Simulation summary

1. the gas-phase ion-pair formation e⁻ + TeCl(NCO) → Te(NCO)⁺ + Cl⁻ + e⁻: B2GP-PLYP-D3(BJ)//ωB97X-D3(BJ) (remark: not checked against measurements) thermochemical threshold E_th(0 K) 7.64 eV
2. gas-phase dissociative ionization e⁻ + HfCl4(OMe2) → HfCl4 + Me2O⁺ + 2 e⁻: B2GP-PLYP-D3(BJ)//ωB97X-D3(BJ) (remark: not checked against measurements) thermochemical threshold E_th(0 K) 10.65 eV